Computed values

According to HSE06, Y_Hf in the TiN(001)/a-HfO₂/TiN(001) stack with 5.2 excess O per nm² (mixed N/O site (1 N, 7 O), 2.8 Å from the electrode's outermost plane at interface 1, 8.6×10¹³ cm⁻²) (remark: one site in one model; a hybrid's energy for a metal is a doubtful reference; not checked against measurements) has a defect formation energy at the electrode's E_F, with hcp Y and hcp Hf as reservoirs of -0.08 eV.